DFT results

| Crystal | Symmetry | Case | Method | Remark | Result |
|---|---|---|---|---|---|
| MoOCl4 adsorbed on W(110), with half a layer of O in threefold hollows (2×1) | - | coverage 0.88 per nm², reacted: split into MoOCl3 (on O and W) and Cl (on W), 1 Mo-Cl bond opened | rev-vdW-DF2 | not checked against measurements; other products may be lower | adsorption energy of the reacted state relative to the gas-phase molecule (negative if exothermic) -3.23 eV |
| F on O's site in amorphous In-Zn oxide (In:Zn = 1:1) | - | at an O site originally bonded to Zn at 1.96 Å, In at 2.09 Å, In at 2.14 Å, Zn at 2.22 Å, Fermi level at the conduction band minimum, against ½F2 and ½O2 | r²SCAN | a learned potential made the glass; not checked against measurements; one site in one model | charged-state formation energy (q = +1) -1.83 eV |
| Ga dangling bond back-bonded to three N atoms near the interface of Si₃N₄ on the polar faces of Al₀.₂₅Ga₀.₇₅N | - | 0.6 Å into the Al0.25Ga0.75N from interface 1, the metal face, (0001), of Al0.25Ga0.75N against Si3N4, total charge 0, reaction: among the atoms of Ga• + HF, a step that breaks Al-H and N-H and forms H-H | r²SCAN | one path at one site in one model; a more direct path may be much lower; a carrier stays in the bands, so the reacting atoms have another charge; not checked against measurements | forward barrier height 0.94 eV; reverse barrier 0.06 eV |
| gas-phase ion-pair formation e⁻ + BMe(NMe2) → B(NMe2)⁺ + CH3⁻ + e⁻ | - | - | B2GP-PLYP-D3(BJ)//ωB97X-D3(BJ) | not checked against measurements | Eth (thermochemical, 0 K) 11.17 eV |
| cyclo[CH₂CH₂CH₂CH₂CH₂CH](ads) on Si-terminated MoSi₂(101̄1) (hexagonal phase) | - | - | rev-vdW-DF2 | - | net QTAIM charge on the adsorbate -0.59 e; work-function difference between the surface with and without the adsorbate, one adsorbate per 1.07 nm² -0.53 eV; highest harmonic vibrational frequency of the adsorbate 2964 cm⁻¹ |
| Ge | Fd3̄m | intrinsic Frank partial, Burgers vector 1/3⟨111⟩, line along ⟨110⟩, fault plane (111), core structure: 5/7 ring, with every atom fourfold, dipole array with cores 17 Å apart | HSE06 on r2SCAN geometries | not checked against measurements; the cell has little or no gap, so it may not be converged | E_core + Eel + ESF per unit length of dislocation 0.999 eV/Å |
| amorphous Si₃N₄ with 4.3 NH₂ and 4.3 NH per 100 Å² of surface | - | reaction RuO4 → RuO4* (in which the surface's Si-N bond parts) at a full inhibitor layer of trichloro(propyl)silane (bound by Si(nPr)Cl3 + H* → SiC3H7Cl2* + HCl; 2.6 per nm²), surface cell area 1.16 nm², p = 10 Pa | transition-state theory on r2SCAN+rVV10 | not checked against measurements; from a constrained structure, not a true saddle; its edge-sharing tetrahedra may be unusually reactive; its electronic state is in doubt; one patch of a glass that a learned potential made; the slab has a lower form; with estimated vibrations | log10 of the prefactor of the reaction from the adsorbed state in s⁻¹ at 250 °C 12.3; log10 of the rate constant from the adsorbed state in s⁻¹ at 250 °C -26.6 |
| bulk InF₃ crystal | R-3c | etch reaction InF3(s) + 2 HBr(g) → InFBr2(g) + 2 HF(g) | ωB97M-V//r2SCAN+rVV10 | only r2SCAN+rVV10 has a lab check's verdict | total reaction energy per atom removed 1.76 eV |
| the reaction Ru(acac)2(CO)2(g) + SiH4(g) → RuSi(s) + 2 CH3CHO(g) + 2 C2H4(g) + 4 CO(g) + H2(g) | - | acac: acetylacetonate | ωB97M-V with measured sublimation enthalpies and rev-vdW-DF2's formation energy of the solid | this method missed its lab check | enthalpy change of the reaction at 298 K 2.79 eV |
| diamond cubic Si | - | nearest-neighbor Au_{Si}–C_{Si} pair, charge -1, spin 1, about C3v symmetry, nucleus: Au with 1 C at 2.26 Å and 3 Si at 2.46 to 2.47 Å, part of the defect and with the most spin | r2SCAN on HSE06 geometries | - | spin-up minus spin-down electron count in the atom's Voronoi cell 0.358 electrons |
| hydroxylated m-ZrO₂(1̄11), bridging OH coverage 4.5 nm⁻² | - | MoO2Cl2 adsorbed on a full inhibitor layer of aniline (bound by aniline + OH* → C6H6N* + H2O; 2.3 per nm²), surface cell area 1.33 nm², p = 10 Pa | transition-state theory on r2SCAN+rVV10 | not checked against measurements; with estimated vibrations | lg θeq for molecular adsorption at 400 °C, with no reactions considered 0.0 |
| Ru(0001) with O adatoms occupying 25% of the hcp hollow sites in a (2×2) array | - | tricarbonyl(2,3-dimethylbutadiene)ruthenium adsorbed, surface cell area 1.01 nm², p = 10 Pa | transition-state theory on rev-vdW-DF2//r2SCAN+rVV10 | not checked against measurements | lg θeq for molecular adsorption at 250 °C, with no reactions considered 0.0 |